DFT results

RPBE//rev-vdW-DF2 gives scission of surface-bound Ir(CH2CHCH2)(CO)2 into surface-bound Ir(CH2CHCH2)(CO) and CO on Ir(100) a transition-state energy relative to the adsorbed reactant of 0.06 eV.
optB88-vdW//rev-vdW-DF2 gives the reaction cyclo[C(CHC)CCCHCH]* → cyclo[CCCCHCH]* + CHC* on Ru(10-15) precovered with 8.9 O per nm² (1.35 nm² cell) (remark: the same calculation in rev-vdW-DF2 missed its lab check on clean surfaces' barriers; the layer rearranges into a higher form than its reference, and a lower one may exist; the search may have missed a lower arrangement of the layer) a transition-state energy relative to the adsorbed reactant of 1.52 eV, a transition-state energy relative to the separately adsorbed products of 0.78 eV and a difference in gas-referenced transition-state energy between the covered and clean surfaces (covered − clean) of 2.12 eV.
r²SCAN+rVV10//rev-vdW-DF2 gives the reaction SiH3N(CH3)2* → N(CH3)2* + SiH3* on Si-terminated tetragonal MoSi2(112) precovered with 5.6 I per nm² (slab area 1.24 × 10⁻¹⁴ cm² per cell) (remark: the same calculation in rev-vdW-DF2 missed its lab check on clean surfaces' barriers; the surface itself rearranges; the layer rearranges into a higher form than its reference, and a lower one may exist; the search may have missed a lower arrangement of the layer) a transition-state energy relative to the adsorbed reactant of 1.38 eV, a transition-state energy relative to the gas-phase reactant of 0.81 eV and a difference in gas-referenced transition-state energy between the covered and clean surfaces (covered − clean) of 1.69 eV.
RPBE//rev-vdW-DF2 gives N2H4* → NH2NH* + H* on Cp-precovered Rh(211) (1.7 Cp/nm²) (slab area 1.78 × 10⁻¹⁴ cm² per cell) (remark: the search may have missed a lower arrangement of the layer) a transition-state energy relative to the adsorbed reactant of 0.80 eV and a transition-state energy relative to the separately adsorbed products of 1.30 eV.
RPBE//rev-vdW-DF2 gives the reaction Hf(HN(CH3)2)CpN* → HfCpN* + HN(CH3)2* on Hf/N-terminated HfN(100) a transition-state energy relative to the adsorbed reactant of 0.64 eV.
r²SCAN+rVV10//rev-vdW-DF2 gives the reaction SiClCH2CHCH2* → SiCH2CHCH2* + Cl* on Ni/Si-terminated NiSi(010) (axes b < a < c) (remark: the same calculation in rev-vdW-DF2 missed its lab check) a transition-state energy relative to the adsorbed reactant of 0.30 eV.
RPBE//rev-vdW-DF2 gives the reaction Co(CH3CH(CH3)NC(CH2)NCH(CH3)CH3)* → Co* + CH3CH(CH3)NC(CH2)NCH(CH3)CH3* on Co/Si-terminated CoSi2(110) (remark: the saddle has no imaginary mode on a rigid slab; the barrier may be too low, as DFT didn't follow the whole path) a transition-state energy relative to the adsorbed reactant of 0.55 eV.
optB88-vdW//rev-vdW-DF2 predicts that the reaction Ru(acac)2(CO)2* → Ru(acac)(CO)2* + acac* on Al-terminated RuAl(100) precovered with 22.3 Ru per nm² (1.61 nm² cell, acac: acetylacetonate) (remark: the same calculation in rev-vdW-DF2 missed its lab check on clean surfaces' barriers; the program warned about an electronic state; the search may have missed a lower arrangement of the layer; DFT didn't follow the whole path) has a transition-state energy relative to the adsorbed reactant of 0.57 eV and a transition-state energy relative to the gas-phase reactant of -4.60 eV.